First-principles data

r2SCAN+U+rVV10 predicts that VF4 (vanadium tetrafluoride) (P2_1/c) has a computed bandgap energy of 2.12 eV. r2SCAN predicts that CaZnGa (P63/mmc) has a volume per atom of 21.2 Å3/atom. r2SCAN+rVV10 predicts that BaCuSnP (P4/nmm) has a reflectance at a wavelength of 450 nm of 33 %, a reflectance at a wavelength of 550 nm of 41 %, a reflectance at a wavelength of 633 nm of 58 % and a reflectance at a wavelength of 650 nm of 59 %. r2SCAN gives Sc6Ni5Zn (Cmmm) a reflectance at a wavelength of 450 nm of 39 %, a reflectance at a wavelength of 550 nm of 33 %, a reflectance at a wavelength of 633 nm of 35 % and a reflectance at a wavelength of 650 nm of 37 %. r2SCAN gives Zr3CoGa5 (P-62m) a ρλ along the worst axis of 26.9 ×10⁻¹⁶ Ω m². r2SCAN shifted to the HSE06 gap predicts that Nd3Si2S8I (C2/c) has a n_∞ of 2.42, an electronic dielectric constant of 5.85, a RI at 589 nm of 2.54, a long-wavelength Δn of 0.017, a 589 nm birefringence of 0.022 and an Abbe number of 16. HSE06 predicts that AgPbOBr (P4/nmm) has a computed minimum direct energy gap of 1.19 eV, a bandgap calculated with spin–orbit coupling (SOC) of 1.28 eV and a computed direct gap E_g,dir with spin-orbit coupling included of 1.28 eV. r2SCAN predicts that TiNi (nitinol) (Pnma) has an avg. Im ε_inter for λ from 800 to 2500 nm of 46. r2SCAN predicts that Ir4PtAl5 (P4/mmm) has a number of 5d electrons per iridium atom in filled states of 8.2, a DOS-weighted average of E − E_F over occupied Ir 5d states of -3.89 eV, a number of 5d electrons per platinum atom in filled states of 9.1, a DOS-weighted average of E − E_F over occupied Pt 5d states of -4.45 eV, a number of 3p electrons per aluminum atom in filled states of 2.2 and a DOS-weighted average of E − E_F over occupied Al 3p states of -5.44 eV. r2SCAN shifted to the HSE06 gap+SOC gives K3Tl4InBr8 (R-3m) a computed optical absorption onset relative to E_g of 0.12 eV, an optical absorption edge at 10 μm⁻¹ (direct transitions only) of 3.34 eV, a direct-transition absorption coefficient α(589 nm) of 0.00 per μm and an ideal solar cell efficiency for a 0.5 μm thick absorber with direct absorption only of 12.5 %. r2SCAN gives LaNi2 (C2/m) a Ni–Ni nearest-neighbor distance of 2.35 Å and a La–Ni nearest-neighbor distance of 2.86 Å. r2SCAN+rVV10 shifted to the HSE06 gap predicts that Tl3PrDy2Te6 (C2/m) (remark: 4f levels left out) has a computed optical absorption onset relative to E_g of 1.29 eV, an optical absorption edge at 10 μm⁻¹ (direct transitions only) of 2.75 eV, a direct-transition absorption coefficient α(589 nm) of 0.13 per μm and an ideal solar cell efficiency for a 0.5 μm thick absorber with direct absorption only of 6.1 %.